formula & symmetry & functional & electronic density of states near the Fermi level (within about 0.2 eV) [states/eV per atom] & spin polarization ratio near the Fermi energy [%] & maximum local spin moment [μB] \\
\hline
MnCoPt3Ni3 & P-4m2 & PBE & 1.053 & -56.31 & 3.653 \\